{"formula": "Ta2O5", "sg": "P2/m", "case": "N substituting for O (site 1 of 3), 1 in 20", "xc": "GGA-PBEsol", "M_tot per cell [Bohr magnetons]": 1, "largest single-site spin moment (m_max) [Bohr magnetons]": 0.748}